Computed values

When the phase change BeCl₂ (solid) → BeCl₂ (gas) (chain structure, space group Ibam, 2 formula units per primitive cell) is calculated with r2SCAN+rVV10//rev-vdW-DF2 (remark: the same calculation in rev-vdW-DF2 missed its lab check on differences between like compounds), the E_sub (no ZPE or thermal corrections) is 135.3 kJ mol⁻¹ and the molar enthalpy of sublimation at T = 298 K is 132.2 kJ mol⁻¹.
When the sublimation 1/2 Al2(dmae)2Cl4(s) → AlC4Cl2H10NO(g) (molecular crystal, SG P21/c, 2 f.u./primitive cell, hypothetical packing modeled on the Ga analog) is calculated with rev-vdW-DF2 (remark: this method missed its lab check on differences between like compounds; this functional's sublimation energies depend on the pseudopotentials), the E_sub (no ZPE or thermal corrections) is 171.9 kJ mol⁻¹ and the molar enthalpy of sublimation at T = 298 K is 165.3 kJ mol⁻¹.
When the sublimation 1/2 Ga2(C4H7O2)2(Et)4(s) → GaC8H17O2(g) (C4H7O2 has SMILES CC(=O)C(C)[O-]) (P-1 molecular crystal, 2 f.u. per primitive unit cell, hypothetical packing using the Al analogue as template, disorder reduced to one ordered configuration) is calculated with r2SCAN+rVV10//rev-vdW-DF2 (remark: the same calculation in rev-vdW-DF2 missed its lab check on differences between like compounds), the E_sub (no ZPE or thermal corrections) is 126.5 kJ mol⁻¹ and the latent heat of sublimation at 298 K, estimated by subtracting 2RT from the static energy is 121.6 kJ mol⁻¹.
We ran PBE0-D4//rev-vdW-DF2 on solid Ta(tBu-amd)2(NtBu)Br (type: molecular crystal, space group: P21/c, Z (primitive): 4, model: ordered (actual crystal disordered)) (remark: the same calculation in rev-vdW-DF2 missed its lab check on differences between like compounds) and found that its E_sub (no ZPE or thermal corrections) is 120.8 kJ mol⁻¹, its latent heat of sublimation at 298 K, estimated by subtracting 2RT from the static energy is 115.8 kJ mol⁻¹ and its D4 term of the sublimation energy excluding zero-point and thermal effects is 133.2 kJ mol⁻¹.
We ran PBE0-D4//rev-vdW-DF2 on solid Sn(C8H15N2)2 (C8H15N2 has SMILES CC(C)(C)N=C1CCC[N-]1) (P21/c molecular crystal with 4 formula units in the primitive unit cell) (remark: the same calculation in rev-vdW-DF2 missed its lab check on differences between like compounds) and found that its E_sub (no ZPE or thermal corrections) is 109.9 kJ mol⁻¹, its latent heat of sublimation at 298 K, estimated by subtracting 2RT from the static energy is 104.9 kJ mol⁻¹ and its D4 term of the sublimation energy excluding zero-point and thermal effects is 130.8 kJ mol⁻¹.
When the sublimation Nb2(C6H7P)4Cl8(s) → Nb2(C6H7P)4Cl8(g) (C6H7P has SMILES Pc1ccccc1) (molecular crystal, space group Pbca, 4 formula units per primitive cell) is calculated with rev-vdW-DF2 (remark: this method missed its lab check on differences between like compounds; this functional's sublimation energies depend on the pseudopotentials), the E_sub (no ZPE or thermal corrections) is 255.6 kJ mol⁻¹, the latent heat of sublimation at 298 K, estimated by subtracting 2RT from the static energy is 250.6 kJ mol⁻¹, the cohesive energy of the crystal relative to unrelaxed molecules is 267.2 kJ mol⁻¹ and the ΔE_intra (crystal conformation → relaxed gas-phase conformation) is -11.6 kJ mol⁻¹.
When solid Ti(C11H19NSi)Cl2 (C11H19NSi has SMILES CC(C)(C)[N-][Si](C)(C)c1ccc[cH-]1) (type: molecular crystal, space group: P-1, Z (primitive): 2, model: ordered (actual crystal disordered)) is calculated with PBE0-D4//rev-vdW-DF2 (remark: the same calculation in rev-vdW-DF2 missed its lab check on differences between like compounds), the E_sub (no ZPE or thermal corrections) is 96.9 kJ mol⁻¹, the latent heat of sublimation at 298 K, estimated by subtracting 2RT from the static energy is 91.9 kJ mol⁻¹ and the D4 term of the sublimation energy excluding zero-point and thermal effects is 95.3 kJ mol⁻¹.
We ran PBE0-D4//rev-vdW-DF2 on solid Ga(C14H28NSi3)(Et)2 (C14H28NSi3 has SMILES C[Si](C)(C)[C-]([Si](C)(C)C)[Si](C)(C)c1ccccn1) (molecular crystal, space group P-1, 2 formula units per primitive cell, hypothetical packing copied from the Al analogue) (remark: the same calculation in rev-vdW-DF2 missed its lab check on differences between like compounds) and found that its E_sub (no ZPE or thermal corrections) is 119.7 kJ mol⁻¹, its latent heat of sublimation at 298 K, estimated by subtracting 2RT from the static energy is 114.8 kJ mol⁻¹ and its D4 term of the sublimation energy excluding zero-point and thermal effects is 131.5 kJ mol⁻¹.
We ran r2SCAN-D4//rev-vdW-DF2 on solid Y(C2H12B2N)3(thf) (C2H12B2N has SMILES [BH3-][N+]([BH3-])(C)C) (molecular crystal, space group Pca21, 8 formula units per primitive cell) (remark: the same calculation in rev-vdW-DF2 missed its lab check on differences between like compounds) and found that its E_sub (no ZPE or thermal corrections) is 115.6 kJ mol⁻¹, its latent heat of sublimation at 298 K, estimated by subtracting 2RT from the static energy is 110.6 kJ mol⁻¹ and its D4 term of the sublimation energy excluding zero-point and thermal effects is 78.5 kJ mol⁻¹.
We ran rev-vdW-DF2 on solid Ni(C6H14PSe2)2 (C6H14PSe2 has SMILES CC(C)P(=[Se])([Se-])C(C)C) (molecular crystal, space group P21/c, 2 formula units per primitive cell) (remark: this method missed its lab check on differences between like compounds; this functional's sublimation energies depend on the pseudopotentials) and found that its E_sub (no ZPE or thermal corrections) is 169.7 kJ mol⁻¹, its molar enthalpy of sublimation at T = 298 K is 166.7 kJ mol⁻¹, its cohesive energy of the crystal relative to unrelaxed molecules is 175.6 kJ mol⁻¹ and its ΔE_intra (crystal conformation → relaxed gas-phase conformation) is -5.9 kJ mol⁻¹.
We ran rev-vdW-DF2 on solid Ba(C14H23)2(thf) (C14H23 has SMILES CC(C)c1cc(C(C)C)c(C(C)C)[cH-]1) (molecular crystal, space group C2/c, 2 formula units per primitive cell, hypothetical packing copied from the Sr analogue) (remark: this method missed its lab check on differences between like compounds; this functional's sublimation energies depend on the pseudopotentials) and found that its E_sub (no ZPE or thermal corrections) is 188.4 kJ mol⁻¹, its latent heat of sublimation at 298 K, estimated by subtracting 2RT from the static energy is 183.5 kJ mol⁻¹, its cohesive energy of the crystal relative to unrelaxed molecules is 197.6 kJ mol⁻¹ and its ΔE_intra (crystal conformation → relaxed gas-phase conformation) is -9.1 kJ mol⁻¹.
When the sublimation 2 Al(C7H18N2)H3(s) → Al2C14H42N4(g) (C7H18N2 has SMILES CN(C)CCCN(C)C) (chain structure, space group Pbca, 8 formula units per primitive cell) is calculated with rev-vdW-DF2 (remark: this method missed its lab check on differences between like compounds; this functional's sublimation energies depend on the pseudopotentials), the E_sub (no ZPE or thermal corrections) is 175.0 kJ mol⁻¹ and the latent heat of sublimation at 298 K, estimated by subtracting 2RT from the static energy is 170.0 kJ mol⁻¹.
When solid Ti(C6H7N2)2(NMe2)2 (C6H7N2 has SMILES CN=c1cccc[n-]1) (molecular crystal, space group Fdd2, 2 formula units per primitive cell) is calculated with PBE0-D4//rev-vdW-DF2 (remark: the same calculation in rev-vdW-DF2 missed its lab check on differences between like compounds), the E_sub (no ZPE or thermal corrections) is 108.4 kJ mol⁻¹, the latent heat of sublimation at 298 K, estimated by subtracting 2RT from the static energy is 103.4 kJ mol⁻¹ and the D4 term of the sublimation energy excluding zero-point and thermal effects is 130.8 kJ mol⁻¹.
When solid Ga(iPr-guan)2(NMe2) (P21/c molecular crystal with 4 formula units in the primitive unit cell) is calculated with rev-vdW-DF2 (remark: this method missed its lab check on differences between like compounds; this functional's sublimation energies depend on the pseudopotentials), the E_sub (no ZPE or thermal corrections) is 130.9 kJ mol⁻¹, the latent heat of sublimation at 298 K, estimated by subtracting 2RT from the static energy is 126.0 kJ mol⁻¹, the cohesive energy of the crystal relative to unrelaxed molecules is 137.8 kJ mol⁻¹ and the ΔE_intra (crystal conformation → relaxed gas-phase conformation) is -6.8 kJ mol⁻¹.
We ran rev-vdW-DF2 on solid Os(C7H10)(C6H6) (C7H10 has SMILES CC1=CCCC=C1) (molecular crystal, space group P212121, 4 formula units per primitive cell, hypothetical packing copied from the Ru analogue) (remark: this method missed its lab check on differences between like compounds; this functional's sublimation energies depend on the pseudopotentials) and found that its E_sub (no ZPE or thermal corrections) is 102.1 kJ mol⁻¹, its latent heat of sublimation at 298 K, estimated by subtracting 2RT from the static energy is 97.2 kJ mol⁻¹, its cohesive energy of the crystal relative to unrelaxed molecules is 105.4 kJ mol⁻¹ and its ΔE_intra (crystal conformation → relaxed gas-phase conformation) is -3.3 kJ mol⁻¹.
We ran PBE0-D4//rev-vdW-DF2 on the process 1/2 Ga₂Cl₄H₂ (solid) → GaCl₂H (gas) (C2/c molecular crystal with 2 formula units in the primitive unit cell) (remark: the same calculation in rev-vdW-DF2 missed its lab check on differences between like compounds) and found that its E_sub (no ZPE or thermal corrections) is 101.0 kJ mol⁻¹ and its molar enthalpy of sublimation at T = 298 K is 95.6 kJ mol⁻¹.
When solid Sn(hmds)(C7H11N2) (C7H11N2 has SMILES CN(C)Cc1ccc[n-]1) (P21/c molecular crystal with 4 formula units in the primitive unit cell) is calculated with PBE0-D4//rev-vdW-DF2 (remark: the same calculation in rev-vdW-DF2 missed its lab check on differences between like compounds), the E_sub (no ZPE or thermal corrections) is 116.8 kJ mol⁻¹, the latent heat of sublimation at 298 K, estimated by subtracting 2RT from the static energy is 111.8 kJ mol⁻¹ and the D4 term of the sublimation energy excluding zero-point and thermal effects is 122.1 kJ mol⁻¹.
When solid Ti(C5H4SiMe3)(C7H7) (C5H4SiMe3 has SMILES C[Si](C)(C)c1cc[cH-]c1, C7H7 has SMILES C1=CC=C[CH-]C=C1) (molecular crystal, SG P21/c, 4 f.u./primitive cell, hypothetical packing modeled on the Zr analog) is calculated with r2SCAN+rVV10//rev-vdW-DF2 (remark: the same calculation in rev-vdW-DF2 missed its lab check on differences between like compounds), the E_sub (no ZPE or thermal corrections) is 114.6 kJ mol⁻¹ and the molar enthalpy of sublimation at T = 298 K is 109.1 kJ mol⁻¹.
When the sublimation 1/2 In2(C8H18As)2(Et)4(s) → InAsC12H28(g) (C8H18As has SMILES CC(C)(C)[As-]C(C)(C)C) (molecular crystal, space group P2/c, 2 formula units per primitive cell) is calculated with r2SCAN-D4//rev-vdW-DF2 (remark: the same calculation in rev-vdW-DF2 missed its lab check on differences between like compounds), the E_sub (no ZPE or thermal corrections) is 163.7 kJ mol⁻¹ and the latent heat of sublimation at 298 K, estimated by subtracting 2RT from the static energy is 158.7 kJ mol⁻¹.
We ran PBE0-D4//rev-vdW-DF2 on the process 1/2 Ga₂I₆ (solid) → GaI₃ (gas) (P21/c molecular crystal with 2 formula units in the primitive unit cell) (remark: the same calculation in rev-vdW-DF2 missed its lab check on differences between like compounds) and found that its E_sub (no ZPE or thermal corrections) is 123.6 kJ mol⁻¹ and its molar enthalpy of sublimation at T = 298 K is 118.7 kJ mol⁻¹.
When solid Ti(C11H19O4)2(NMe2)2 (C11H19O4 has SMILES CC(C)(C)OC(=O)C=C([O-])OC(C)(C)C) (P-1 molecular crystal with 4 formula units in the primitive unit cell) is calculated with rev-vdW-DF2 (remark: this method missed its lab check on differences between like compounds; this functional's sublimation energies depend on the pseudopotentials), the E_sub (no ZPE or thermal corrections) is 141.9 kJ mol⁻¹, the latent heat of sublimation at 298 K, estimated by subtracting 2RT from the static energy is 136.9 kJ mol⁻¹, the cohesive energy of the crystal relative to unrelaxed molecules is 148.1 kJ mol⁻¹ and the ΔE_intra (crystal conformation → relaxed gas-phase conformation) is -6.2 kJ mol⁻¹.
When solid C2H4Cl6Ge2 (SMILES [Cl][Ge]([Cl])([Cl])[CH2][CH2][Ge]([Cl])([Cl])[Cl]) (molecular crystal, SG P21/c, 2 f.u./primitive cell, hypothetical packing modeled on the Si analog) is calculated with rev-vdW-DF2 (remark: this method missed its lab check on differences between like compounds; this functional's sublimation energies depend on the pseudopotentials), the E_sub (no ZPE or thermal corrections) is 91.6 kJ mol⁻¹, the molar enthalpy of sublimation at T = 298 K is 87.0 kJ mol⁻¹, the cohesive energy of the crystal relative to unrelaxed molecules is 93.8 kJ mol⁻¹ and the ΔE_intra (crystal conformation → relaxed gas-phase conformation) is -2.2 kJ mol⁻¹.
We ran PBE0-D4//rev-vdW-DF2 on solid Ga(PMe3)H3 (P21/m molecular crystal with 2 formula units in the primitive unit cell) (remark: the same calculation in rev-vdW-DF2 missed its lab check on differences between like compounds) and found that its E_sub (no ZPE or thermal corrections) is 86.9 kJ mol⁻¹, its molar enthalpy of sublimation at T = 298 K is 81.4 kJ mol⁻¹ and its D4 term of the sublimation energy excluding zero-point and thermal effects is 65.0 kJ mol⁻¹.
We ran r2SCAN+rVV10//rev-vdW-DF2 on solid In(acac)(Me)2 (P-1 molecular crystal with 2 formula units in the primitive unit cell) (remark: the same calculation in rev-vdW-DF2 missed its lab check on differences between like compounds) and found that its E_sub (no ZPE or thermal corrections) is 107.0 kJ mol⁻¹ and its molar enthalpy of sublimation at T = 298 K is 100.7 kJ mol⁻¹.
When solid Ca(tmeda)(C2H12B2N)2 (C2H12B2N has SMILES [BH3-][N+]([BH3-])(C)C) (molecular crystal, space group P21/c, 4 formula units per primitive cell) is calculated with PBE0-D4//rev-vdW-DF2 (remark: the same calculation in rev-vdW-DF2 missed its lab check on differences between like compounds), the E_sub (no ZPE or thermal corrections) is 106.3 kJ mol⁻¹, the latent heat of sublimation at 298 K, estimated by subtracting 2RT from the static energy is 101.3 kJ mol⁻¹ and the D4 term of the sublimation energy excluding zero-point and thermal effects is 105.0 kJ mol⁻¹.
We ran PBE0-D4//rev-vdW-DF2 on solid Zn(C9H7N2)2 (C9H7N2 has SMILES c1ccc(-c2ccc[n-]2)nc1) (molecular P41212 phase with a 4-formula-unit primitive cell) (remark: the same calculation in rev-vdW-DF2 missed its lab check on differences between like compounds) and found that its E_sub (no ZPE or thermal corrections) is 150.8 kJ mol⁻¹, its latent heat of sublimation at 298 K, estimated by subtracting 2RT from the static energy is 145.9 kJ mol⁻¹ and its D4 term of the sublimation energy excluding zero-point and thermal effects is 136.5 kJ mol⁻¹.
When the solid phase of Mo(C₆H₆)₂ (molecular crystal, space group Pa-3, 4 formula units per primitive cell, hypothetical packing copied from the Cr analogue) is calculated with rev-vdW-DF2 (remark: this method missed its lab check on differences between like compounds; the crystal wasn't fully relaxed; this functional's sublimation energies depend on the pseudopotentials), the E_sub (no ZPE or thermal corrections) is 98.5 kJ mol⁻¹, the molar enthalpy of sublimation at T = 298 K is 93.7 kJ mol⁻¹, the cohesive energy of the crystal relative to unrelaxed molecules is 99.6 kJ mol⁻¹ and the ΔE_intra (crystal conformation → relaxed gas-phase conformation) is -1.1 kJ mol⁻¹.
We ran PBE0-D4//rev-vdW-DF2 on solid Ru(C12H27P)2(C3H5O3)2(CO)2 (C12H27P has SMILES CCCCP(CCCC)CCCC, C3H5O3 has SMILES COCC(=O)[O-]) (C2/c molecular crystal with 2 formula units in the primitive unit cell) (remark: the same calculation in rev-vdW-DF2 missed its lab check on differences between like compounds) and found that its E_sub (no ZPE or thermal corrections) is 187.5 kJ mol⁻¹, its latent heat of sublimation at 298 K, estimated by subtracting 2RT from the static energy is 182.5 kJ mol⁻¹ and its D4 term of the sublimation energy excluding zero-point and thermal effects is 198.4 kJ mol⁻¹.
We ran rev-vdW-DF2 on the sublimation Cu3(C5H4F3N2)3(s) → Cu3(C5H4F3N2)3(g) (C5H4F3N2 has SMILES Cc1cc(C(F)(F)F)n[n-]1) (molecular crystal, space group Cc, 2 formula units per primitive cell) (remark: this method missed its lab check on differences between like compounds; this functional's sublimation energies depend on the pseudopotentials) and found that its E_sub (no ZPE or thermal corrections) is 172.2 kJ mol⁻¹, its latent heat of sublimation at 298 K, estimated by subtracting 2RT from the static energy is 167.2 kJ mol⁻¹, its cohesive energy of the crystal relative to unrelaxed molecules is 179.3 kJ mol⁻¹ and its ΔE_intra (crystal conformation → relaxed gas-phase conformation) is -7.1 kJ mol⁻¹.
We ran rev-vdW-DF2 on solid Mo(dmamp)2(NtBu)2 (molecular crystal, SG P-1, 2 f.u./primitive cell, hypothetical packing modeled on the W analog) (remark: this method missed its lab check on differences between like compounds; this functional's sublimation energies depend on the pseudopotentials) and found that its E_sub (no ZPE or thermal corrections) is 130.3 kJ mol⁻¹, its latent heat of sublimation at 298 K, estimated by subtracting 2RT from the static energy is 125.3 kJ mol⁻¹, its cohesive energy of the crystal relative to unrelaxed molecules is 143.4 kJ mol⁻¹ and its ΔE_intra (crystal conformation → relaxed gas-phase conformation) is -13.1 kJ mol⁻¹.
We ran r2SCAN+rVV10//rev-vdW-DF2 on solid Mo(C5H15N2Si)(NtBu)2Br (C5H15N2Si has SMILES CN(C)[N-][Si](C)(C)C) (molecular crystal, space group P21/c, 4 formula units per primitive cell, hypothetical packing copied from the W analogue, an ordered model of a disordered crystal) (remark: the same calculation in rev-vdW-DF2 missed its lab check on differences between like compounds) and found that its E_sub (no ZPE or thermal corrections) is 117.0 kJ mol⁻¹ and its latent heat of sublimation at 298 K, estimated by subtracting 2RT from the static energy is 112.1 kJ mol⁻¹.
When solid Ga(C2H7N)H3 (C2H7N has SMILES CNC) (molecular crystal, space group C2/c, 4 formula units per primitive cell) is calculated with r2SCAN+rVV10//rev-vdW-DF2 (remark: the same calculation in rev-vdW-DF2 missed its lab check on differences between like compounds), the E_sub (no ZPE or thermal corrections) is 77.0 kJ mol⁻¹ and the molar enthalpy of sublimation at T = 298 K is 72.3 kJ mol⁻¹.